DFT-r2SCAN gives Ru₂Si (space group #139) an absorptive part of the interband relative permittivity at 0.5 eV of 54, an absorptive part of the interband relative permittivity at 0.75 eV of 34, an absorptive part of the interband relative permittivity at 1 eV of 26, an absorptive part of the interband relative permittivity at 1.25 eV of 23, an absorptive part of the interband relative permittivity at 1.5 eV of 27 and an absorptive part of the interband relative permittivity at 2 eV of 28. DFT-r2SCAN gives Sr3LaSi8 (space group P-4m2) an absorptive part of the interband relative permittivity at 0.5 eV of 43, an absorptive part of the interband relative permittivity at 0.75 eV of 40, an absorptive part of the interband relative permittivity at 1 eV of 38, an absorptive part of the interband relative permittivity at 1.25 eV of 28, an absorptive part of the interband relative permittivity at 1.5 eV of 20 and an absorptive part of the interband relative permittivity at 2 eV of 14. DFT-r2SCAN gives NaCuTiSeS2 (space group Cmcm) an absorptive part of the interband relative permittivity at 0.5 eV of 5.1, an absorptive part of the interband relative permittivity at 0.75 eV of 5.6, an absorptive part of the interband relative permittivity at 1 eV of 6.1, an absorptive part of the interband relative permittivity at 1.25 eV of 9.9, an absorptive part of the interband relative permittivity at 1.5 eV of 12 and an absorptive part of the interband relative permittivity at 2 eV of 13. DFT-r2SCAN predicts that HfIrPdZn (space group I-4m2) has an absorptive part of the interband relative permittivity at 3 eV of 13 and an absorptive part of the interband relative permittivity at 5 eV of 12. DFT-r2SCAN gives TiVMo3 (space group Cmcm) an absorptive part of the interband relative permittivity at 0.5 eV of 108, an absorptive part of the interband relative permittivity at 0.75 eV of 66, an absorptive part of the interband relative permittivity at 1 eV of 54, an absorptive part of the interband relative permittivity at 1.25 eV of 42, an absorptive part of the interband relative permittivity at 1.5 eV of 35 and an absorptive part of the interband relative permittivity at 2 eV of 30. DFT-r2SCAN gives VCr2Mn (space group F-43m) an absorptive part of the interband relative permittivity at 3 eV of 19 and an absorptive part of the interband relative permittivity at 5 eV of 11. DFT-r2SCAN gives GeHf₂Ni (space group #11) an absorptive part of the interband relative permittivity at 3 eV of 11 and an absorptive part of the interband relative permittivity at 5 eV of 10. DFT-r2SCAN gives Au₅NbZr₆ (space group #65) an absorptive part of the interband relative permittivity at 3 eV of 11 and an absorptive part of the interband relative permittivity at 5 eV of 9.4. DFT-r2SCAN predicts that AgAuLa₂ (space group #11) has an absorptive part of the interband relative permittivity at 0.5 eV of 78, an absorptive part of the interband relative permittivity at 0.75 eV of 54, an absorptive part of the interband relative permittivity at 1 eV of 41, an absorptive part of the interband relative permittivity at 1.25 eV of 34, an absorptive part of the interband relative permittivity at 1.5 eV of 23 and an absorptive part of the interband relative permittivity at 2 eV of 13. DFT-r2SCAN predicts that CaIn₂Ni (space group #63) has an absorptive part of the interband relative permittivity at 3 eV of 14 and an absorptive part of the interband relative permittivity at 5 eV of 6.1. r2SCAN+rVV10 predicts that As₂Hg₂KRb (space group #164) has an absorptive part of the interband relative permittivity at 0.5 eV of 12, an absorptive part of the interband relative permittivity at 0.75 eV of 8.2, an absorptive part of the interband relative permittivity at 1 eV of 7.7, an absorptive part of the interband relative permittivity at 1.25 eV of 7.1, an absorptive part of the interband relative permittivity at 1.5 eV of 5.6 and an absorptive part of the interband relative permittivity at 2 eV of 4.8. DFT-r2SCAN predicts that Ba₂N₅W₂ (space group #12) has an absorptive part of the interband relative permittivity at 0.5 eV of 0.34, an absorptive part of the interband relative permittivity at 0.75 eV of 1.1, an absorptive part of the interband relative permittivity at 1 eV of 1.3, an absorptive part of the interband relative permittivity at 1.25 eV of 1.8, an absorptive part of the interband relative permittivity at 1.5 eV of 1.9 and an absorptive part of the interband relative permittivity at 2 eV of 4.2. DFT-r2SCAN predicts that Fe3Pt2 (space group I4/mmm) has an absorptive part of the interband relative permittivity at 0.5 eV of 30, an absorptive part of the interband relative permittivity at 0.75 eV of 19, an absorptive part of the interband relative permittivity at 1 eV of 21, an absorptive part of the interband relative permittivity at 1.25 eV of 30, an absorptive part of the interband relative permittivity at 1.5 eV of 34 and an absorptive part of the interband relative permittivity at 2 eV of 28. DFT-r2SCAN gives CaPd₃ (space group #139) an absorptive part of the interband relative permittivity at 0.5 eV of 25, an absorptive part of the interband relative permittivity at 0.75 eV of 23, an absorptive part of the interband relative permittivity at 1 eV of 26, an absorptive part of the interband relative permittivity at 1.25 eV of 28, an absorptive part of the interband relative permittivity at 1.5 eV of 21 and an absorptive part of the interband relative permittivity at 2 eV of 19. DFT-r2SCAN gives Al₂Pd₉Sr (space group #141) an absorptive part of the interband relative permittivity at 3 eV of 13 and an absorptive part of the interband relative permittivity at 5 eV of 4.3. DFT-r2SCAN predicts that Ba₃In₂Mg (space group #123) has an absorptive part of the interband relative permittivity at 0.5 eV of 50, an absorptive part of the interband relative permittivity at 0.75 eV of 46, an absorptive part of the interband relative permittivity at 1 eV of 24, an absorptive part of the interband relative permittivity at 1.25 eV of 21, an absorptive part of the interband relative permittivity at 1.5 eV of 19 and an absorptive part of the interband relative permittivity at 2 eV of 12. r2SCAN+rVV10 predicts that Ba₂InPPb (space group #11) has an absorptive part of the interband relative permittivity at 3 eV of 8.2 and an absorptive part of the interband relative permittivity at 5 eV of 5.5. DFT-r2SCAN predicts that GeIrLa (space group #62) has an absorptive part of the interband relative permittivity at 0.5 eV of 63, an absorptive part of the interband relative permittivity at 0.75 eV of 60, an absorptive part of the interband relative permittivity at 1 eV of 49, an absorptive part of the interband relative permittivity at 1.25 eV of 29, an absorptive part of the interband relative permittivity at 1.5 eV of 17 and an absorptive part of the interband relative permittivity at 2 eV of 14. DFT-r2SCAN predicts that AgGaMg₄ (space group #12) has an absorptive part of the interband relative permittivity at 3 eV of 5.2 and an absorptive part of the interband relative permittivity at 5 eV of 1.2. DFT-r2SCAN predicts that AgBHf (space group #164) has an absorptive part of the interband relative permittivity at 3 eV of 8.7 and an absorptive part of the interband relative permittivity at 5 eV of 7.4. DFT-r2SCAN gives InLa₂Pd₂ (space group #71) an absorptive part of the interband relative permittivity at 3 eV of 8.9 and an absorptive part of the interband relative permittivity at 5 eV of 8.5. DFT-r2SCAN gives AgPd₂Te₂ (space group #12) an absorptive part of the interband relative permittivity at 3 eV of 7.1 and an absorptive part of the interband relative permittivity at 5 eV of 7.2. r2SCAN+rVV10 predicts that Ba2Au4InBi3 (space group P-4m2) has an absorptive part of the interband relative permittivity at 0.5 eV of 50, an absorptive part of the interband relative permittivity at 0.75 eV of 37, an absorptive part of the interband relative permittivity at 1 eV of 27, an absorptive part of the interband relative permittivity at 1.25 eV of 18, an absorptive part of the interband relative permittivity at 1.5 eV of 19 and an absorptive part of the interband relative permittivity at 2 eV of 19. DFT-r2SCAN predicts that NbPt₂Ru (space group #123) has an absorptive part of the interband relative permittivity at 0.5 eV of 26, an absorptive part of the interband relative permittivity at 0.75 eV of 39, an absorptive part of the interband relative permittivity at 1 eV of 45, an absorptive part of the interband relative permittivity at 1.25 eV of 38, an absorptive part of the interband relative permittivity at 1.5 eV of 47 and an absorptive part of the interband relative permittivity at 2 eV of 46. DFT-r2SCAN gives FeRh₂V (space group #139) an absorptive part of the interband relative permittivity at 3 eV of 23 and an absorptive part of the interband relative permittivity at 5 eV of 7.7. DFT-r2SCAN gives CuSb₂Sm (space group #129) an absorptive part of the interband relative permittivity at 0.5 eV of 22, an absorptive part of the interband relative permittivity at 0.75 eV of 21, an absorptive part of the interband relative permittivity at 1 eV of 18, an absorptive part of the interband relative permittivity at 1.25 eV of 15, an absorptive part of the interband relative permittivity at 1.5 eV of 15 and an absorptive part of the interband relative permittivity at 2 eV of 16. r2SCAN+rVV10 predicts that Ag₃Br₆K (space group #65) has an absorptive part of the interband relative permittivity at 3 eV of 0.68 and an absorptive part of the interband relative permittivity at 5 eV of 1.3. DFT-r2SCAN predicts that PdSnTi₂ (space group #139) has an absorptive part of the interband relative permittivity at 0.5 eV of 35, an absorptive part of the interband relative permittivity at 0.75 eV of 24, an absorptive part of the interband relative permittivity at 1 eV of 22, an absorptive part of the interband relative permittivity at 1.25 eV of 24, an absorptive part of the interband relative permittivity at 1.5 eV of 21 and an absorptive part of the interband relative permittivity at 2 eV of 17. DFT-r2SCAN predicts that InNTi₂ MAX phase has an absorptive part of the interband relative permittivity at 0.5 eV of 45, an absorptive part of the interband relative permittivity at 0.75 eV of 31, an absorptive part of the interband relative permittivity at 1 eV of 27, an absorptive part of the interband relative permittivity at 1.25 eV of 23, an absorptive part of the interband relative permittivity at 1.5 eV of 25 and an absorptive part of the interband relative permittivity at 2 eV of 21. DFT-r2SCAN predicts that AuCu₆Pt (space group #123) has an absorptive part of the interband relative permittivity at 0.5 eV of 59, an absorptive part of the interband relative permittivity at 0.75 eV of 79, an absorptive part of the interband relative permittivity at 1 eV of 39, an absorptive part of the interband relative permittivity at 1.25 eV of 23, an absorptive part of the interband relative permittivity at 1.5 eV of 21 and an absorptive part of the interband relative permittivity at 2 eV of 14. DFT-r2SCAN predicts that CoPt₄ (space group #139) has an absorptive part of the interband relative permittivity at 3 eV of 13 and an absorptive part of the interband relative permittivity at 5 eV of 5.5. DFT-r2SCAN gives YPd4Sn (space group C2/m) an absorptive part of the interband relative permittivity at 0.5 eV of 60, an absorptive part of the interband relative permittivity at 0.75 eV of 59, an absorptive part of the interband relative permittivity at 1 eV of 37, an absorptive part of the interband relative permittivity at 1.25 eV of 27, an absorptive part of the interband relative permittivity at 1.5 eV of 21 and an absorptive part of the interband relative permittivity at 2 eV of 15.